Task: estimate the HSE06 result for BaRuTeO6 (P312).
Answer: calculated band gap 2.09 eV

Task: estimate the HISS result for Al2SiS (I-42d).
Answer: calculated band gap 2.03 eV

Task: estimate the HSE06 result for Bi2Ge2O7 (C2/m, #12).
Answer: calculated band gap 3.15 eV

Q: What does HSE06 give for the (100) face of Zn3Cd3S4Se2 (C2, #5) (18.1 Å thick layer)?
A: The calculated band gap is 2.55 eV.

Q: What does HSEsol give for In2PSb (C2)?
A: The calculated band gap is 0.47 eV.

Task: estimate the HISS result for a film with its surfaces parallel to the (100) planes of CaBi2F8 (calcium bismuth fluoride) (thickness ≈ 8 Å, indices referred to the ordered cell).
Answer: calculated band gap 6.30 eV

Task: estimate the HSE06 result for a (100) film of CaPdAuGa2 (about 8 Å thick (on the ordered crystal's own axes)).
Answer: calculated band gap 0.00 eV

Task: estimate the HSE06 result for InLaOSe2 (P4/nmm, #129).
Answer: calculated band gap 1.93 eV

Q: What does r2SCAN give for the (11-20) face of LiBC (P63/mmc, #194) (5.5 Å thick layer)?
A: The calculated band gap is 1.10 eV.

Task: estimate the HSE06 result for the (11-20) face of FrYO2 (francium yttrium oxide) (P63/mmc, #194) (7.1 Å thick layer).
Answer: calculated band gap 2.75 eV

Task: estimate the HSEsol result for the (010) face of intermetallic LaRh2Zn5 (Immm, #71) (7.5 Å thick layer).
Answer: calculated band gap 0.00 eV

Q: What does PBEsol give for Zn3Mg2S3Te2 (R3m, #160)?
A: The calculated band gap is 0.62 eV.

Q: What does HSE06 give for the (001) face of cotunnite-type MnF2 (3.4 Å thick layer) (remark: not the ground state)?
A: The calculated band gap is 4.76 eV.
In experiments on bulk MnF2 (phase not stated), the band gap is 9.9 eV (polymorph uncertain).

Q: What does PBEsol give for the (110) face of Zr3Se4 (zirconium selenide) (C2/m, #12) (10.4 Å thick layer)?
A: The calculated band gap is 0.00 eV.

Q: What does HSE06 give for the (101) face of intermetallic Sc5Au4In (P4/mmm, #123) (13.2 Å thick layer)?
A: The calculated band gap is 0.00 eV.

Q: What does GAM give for the (001) face of TiMnSb (titanium manganese antimonide) (P4/nmm, #129) (12.1 Å thick layer)?
A: The calculated band gap is 0.00 eV.